At the rev-vdW-DF2 level, trigonal MoReSn2Te8 [P3m1] shows an enthalpy of formation of 0.0 eV per atom.
According to PBEsol, trigonal Al2NP [P3m1] has an enthalpy of formation of -0.7 eV per atom.
According to r2SCAN, orthorhombic SnPN3 [Amm2] has an enthalpy of formation of -0.1 eV per atom.
According to PBE+U, monoclinic K2CoSe2O6 [C2/m] has an enthalpy of formation of -1.6 eV per atom.